{"formula": "TiSi2", "case": "(001)-oriented film, about 7 Å thick, with aluminum in place of the outermost silicon", "xc": "DFT-r2SCAN", "electronic density of states near the Fermi level (within about 0.2 eV) [states/eV per atom]": 0.759}
{"formula": "trigonal Co2NiSi6(10-10) surface", "sg": "P-3m1", "case": "9.8 Å thin film", "xc": "DFT-PBEsol", "electronic density of states near the Fermi level (within about 0.2 eV) [states/eV per atom]": 0.432}
{"formula": "orthorhombic RuNi3", "sg": "Pmmn", "xc": "DFT-PBE", "electronic density of states near the Fermi level (within about 0.2 eV) [states/eV per atom]": 1.779}
{"formula": "PtGe2", "sg": "Pnnm", "xc": "BLYP", "electronic density of states near the Fermi level (within about 0.2 eV) [states/eV per atom]": 0.378}
{"formula": "ZrTiN2", "sg": "R-3m", "case": "(10-10) surface, 3.6 Å film", "xc": "DFT (LDA)", "electronic density of states near the Fermi level (within about 0.2 eV) [states/eV per atom]": 0.723}
{"formula": "tetragonal LiFeP(100) surface", "sg": "P4/nmm", "case": "9.2 Å thin film", "xc": "DFT-PBEsol", "remark": "doubtful", "electronic density of states near the Fermi level (within about 0.2 eV) [states/eV per atom]": 0.686}
{"formula": "Cu3Al2", "sg": "C2/m", "xc": "DFT (LDA)", "electronic density of states near the Fermi level (within about 0.2 eV) [states/eV per atom]": 0.202}
{"formula": "face-centered cubic Ni(001) surface", "case": "5.2 Å thin film", "xc": "revPBE", "electronic density of states near the Fermi level (within about 0.2 eV) [states/eV per atom]": 1.611, "spin polarisation near the Fermi level [%]": -79.11, "maximum site-projected spin moment [μ_B]": 0.782}